Neutral V_Si in zinc-blende Si0.5Ge0.5 (32-atom supercell, Ge-rich conditions) was studied in PBEsol, where its energy of formation equals 2.86 eV.